Simulation summary

AlH(OH)₂⁻(g) → Al(OH)₂(g) + H⁻(g) / ωB97M-V//ωB97X-D3(BJ) (remark: not checked against measurements; the ion is at best metastable) / dissociation energy at 0 K: 2.81 eV
PdI₂⁻(g) → PdI(g) + I⁻(g) / ωB97M-V//ωB97X-D3(BJ) (remark: not checked against measurements; unsure, as CCSD(T) disagrees) / dissociation energy at 0 K: 2.47 eV
FeOF₂⁻(g) → FeOF(g) + F⁻(g) / ωB97M-V//ωB97X-D3(BJ) (remark: not checked against measurements; the double hybrid and the other functionals disagree; a ground state's spin is unsure) / dissociation energy at 0 K: 3.92 eV
loss of neutral SiH₃ from gas-phase Sn(SiH₃)⁻ to give Sn⁻ / ωB97M-V//ωB97X-D3(BJ) (remark: not checked against measurements) / dissociation energy at 0 K: 2.56 eV
gas-phase dissociation Ge(tBu)Cl3⁻ → Ge(tBu)Cl2 + Cl⁻ / ωB97M-V//ωB97X-D3(BJ) (remark: not checked against measurements) / dissociation energy at 0 K: 1.64 eV
dissociation of P₂H₄⁻ into PH₂PH⁻ and H in the gas phase, parent molecule: diphosphane / ωB97M-V//ωB97X-D3(BJ) (remark: not checked against measurements; the ion is at best metastable) / dissociation energy at 0 K: 1.44 eV
gas-phase dissociation B(vinyl)2⁺ → B(vinyl) + C2H3⁺ / ωB97M-V//ωB97X-D3(BJ) (remark: not checked against measurements) / dissociation energy at 0 K: 6.31 eV
the gas-phase dissociation In(C5Me5)Me2⁺ → InMe2 + C5Me5⁺ / ωB97M-V//ωB97X-D3(BJ) (remark: not checked against measurements) / dissociation energy at 0 K: 2.64 eV
the gas-phase dissociation GaMe2(NMe3)⁺ → GaMe(NMe3) + CH3⁺ / ωB97M-V//ωB97X-D3(BJ) (remark: not checked against measurements) / dissociation energy at 0 K: 6.70 eV
gas-phase unimolecular decomposition of the RuHF₃ cation to RuHF₂ + F⁺ / ωB97M-V//ωB97X-D3(BJ) (remark: not checked against measurements) / dissociation energy at 0 K: 9.99 eV
gas-phase unimolecular decomposition of the AsOCl₃ cation to AsCl₃ + O⁺ / ωB97M-V//ωB97X-D3(BJ) (remark: not checked against measurements) / dissociation energy at 0 K: 6.09 eV
the gas-phase dissociation FeCp(CO)⁺ → FeCp + CO⁺ / ωB97M-V//ωB97X-D3(BJ) (remark: not checked against measurements; a ground state's spin is unsure) / dissociation energy at 0 K: 8.96 eV
the gas-phase dissociation MoCp(NH2)2⁻ → Mo(NH2)2 + Cp⁻ / ωB97M-V//ωB97X-D3(BJ) (remark: not checked against measurements; a ground state's spin is unsure) / dissociation energy at 0 K: 2.14 eV
gas-phase dissociation SiMe2(NMe2)⁺ → SiMe2⁺ + NMe2 / ωB97M-V//ωB97X-D3(BJ) (remark: not checked against measurements) / dissociation energy at 0 K: 5.20 eV
dissociation of AlCl₂(SH)⁻ into AlCl(SH)⁻ and Cl in the gas phase / ωB97M-V//ωB97X-D3(BJ) (remark: not checked against measurements) / dissociation energy at 0 K: 3.84 eV
HfO(OH)₂⁻(g) → Hf(OH)₂(g) + O⁻(g) / ωB97M-V//ωB97X-D3(BJ) (remark: not checked against measurements) / dissociation energy at 0 K: 6.58 eV